PBEsol ΔSCF on r2SCAN+rVV10 geometries gives a surface Zr atom (bonded to 6 O, and to Cl of the adsorbate; 1.3 Å below the adsorbate-free surface's top heavy atom; one of 2 alike) beside reacted Cl2 (split into Cl (on O) and Cl (on Zr)) on clean monoclinic ZrO2(-111) slab (coverage 0.75 per nm²) (remark: its lab check passed, but had no case like this; its calibration, in a metal, may not carry over; other products may be lower; less sure for a transition metal in a compound) a Zr 3d5/2 core ionization energy (relative to the vacuum level of the surface with no adsorbate, calibrated using one experimental peak) of 186.50 eV.